Compound; Symmetry; System; Functional; Remark; Result
molybdenum(IV) telluride; -; two-dimensional crystal, bilayer, one layer rotated by 180°, Te directly above Te; PBE; -; E_vac − E_CBM 3.75 eV
orthorhombic ordered Cd0.5Hg0.5S0.5Te0.5; Pmm2; -; PBEsol; -; "a-axis lattice constant 4.383 angstrom; b lattice parameter 4.385 angstrom; c 6.153 angstrom; volumetric mass density 6.637 g/cm3; average nearest-neighbor distance 2.627 angstrom; mean S–neighbor distance (4 nearest neighbors) 2.580 angstrom"
cobalt dichloride; -; two-dimensional crystal, parallel-stacked bilayer with Cl directly above non-interfacial Cl; LDA; -; computed energy band gap 0.00 eV
orthorhombic lead bromide chloride; Cmmm; 1/1 superlattice; PBE; -; computed energy band gap 2.67 eV
rhombohedral BiNbLi2O6; R-3; 1/1 superlattice; PBE; -; me* 0.74 m₀
ZrSnS3Te; P21; 4 + 4 superlattice; r²SCAN; -; "mean Sn–neighbor distance (4 nearest neighbors) 2.501 angstrom; mean Zr–neighbor distance (4 nearest neighbors) 2.502 angstrom"
molybdenum(IV) sulfide; -; two-dimensional crystal; LDA; -; E_vac − E_CBM 4.16 eV
tetragonal Fe2TmGe2; I4/mmm; -; PBEsol; doubtful; "N(E) within ~0.4 eV of EF 2.409 states/eV per atom; spin polarisation of the electronic states near the Fermi level -77.37 %"